We ran DFT-r2SCAN on SrRhAl4Si2 (P4/mmm) and found that its E_f is -0.58 eV atom⁻¹.
When Ba4SiGe3O12 (P1) is calculated with DFT-r2SCAN, the E_f is -2.67 eV atom⁻¹.
We ran DFT-r2SCAN on ordered In0.5Al0.5P0.5Sb0.5 (R3m) and found that its unit-cell parameter a is 4.255 Å, its unit-cell parameter c is 42.00 Å, its ρ_calc is 4.456 g/cm3, its avg. NN distance rNN is 2.539 Å, its d_min(Sb–first shell) is 2.634 Å and its largest Sb–ligand distance in the first coordination shell is 2.814 Å.
When Ba2SrCu3O6 (C2/m) is calculated with r²SCAN+SOC (remark: doubtful: the average over energy may be far from the value at the Fermi level itself, and can even change the other way), the D(E) averaged from about 0.4 eV below to about 0.4 eV above EF is 0.199 states/eV per atom.
When ZnGaAsS (R3m) (+2.25% biaxial strain in the (0001) plane) is calculated with DFT-r2SCAN, the lattice strain perpendicular to the (0001) planes is -1.102 %.
When SbRhF6 (R-3) is calculated with DFT-HSE06 (remark: doubtful: it relaxed to a cell whose proportions differ from the given one's by over 8%), the atomic volume is 16.4 Å³/atom.
When CsCuCdSe2 (Cmme) is calculated with DFT-PBEsol, the atomic volume is 28.5 Å³/atom.
We ran PET-OMAD-S+D3(BJ) (machine-learned potential) on Ga5Al2SbAs6 (R3m) and found that its single-crystal elastic constant C44 is 31.65 GPa, its Poisson's ratio νH in the Hill approximation is 0.275, its calculated Vickers hardness (empirical relation) is 5.388 GPa, its longitudinal wave velocity of the polycrystalline aggregate is 4.768 km s⁻¹, its transverse elastic wave velocity in the polycrystal is 2.655 km s⁻¹ and its Debye temperature from elastic constants is 310.3 K.